Computed values

MnCdSb in P4/nmm was studied in DFT-r2SCAN, where its mass density equals 7.24 g/cm³, its E$_{hull}$ (compound itself excluded from the hull) equals 39 meV per atom, its energy of cohesion equals 2.40 eV per atom and its density of states at the Fermi level equals 0.40 per eV per atom.